the V-Pt-Zn compound V2Pt3Zn in P4/mmm, #123 ([001] axis strained uniaxially by +1.5%) was studied in SevenNet-l3i5 (machine-learned potential) (remark: without LO-TO splitting), where its highest-frequency Γ mode without LO–TO splitting equals 275 cm⁻¹.
the calcium magnesium telluride Ca2MgTe3 in P-3m1, #164 was studied in r2SCAN, where its hole effective mass (harmonic mean over directions) equals 0.373 m_0, its Hill-averaged shear modulus G_H equals 26.35 GPa, its isotropic Young's modulus in the Voigt–Reuss–Hill (VRH) scheme equals 65.70 GPa, its C11 equals 75.49 GPa and its C12 equals 25.98 GPa.
Within LDA, the strontium oxide SrO in P63/mmc, #194 (from an initial WZ structure) is found to have a B_0 of 84 GPa. In experiments on SrO (Fm-3m), the bulk modulus is 89 GPa.
the zirconium rhodium boride ZrRh3B in Pm-3m, #221 was studied in r2SCAN, where its calculated E_g equals 0.00 eV.
Within PBEsol, Na2MgZrSe4 in P2/m (+1% biaxial strain in the (010) plane, other dimensions held) is found to have a lowest q = 0 optical phonon frequency ν_opt (minus sign if imaginary) of 46.16 cm⁻¹.
the gold silver indium oxide AuAgIn2O4 in P-6m2, #187 (P = 4 GPa) was studied in PET-OMat-S (machine-learned potential) (remark: without LO-TO splitting), where its highest-frequency Γ mode without LO–TO splitting equals 639 cm⁻¹.
Within rSCAN, the tantalum niobium carbide TaNb2C3 in P-62c, #190 is found to have a calculated E_g of 0.00 eV.
β-HfMo2O8 in C2/c was studied in PET-OMat-S (machine-learned potential), where its volume equals 13.3 Å^3/atom.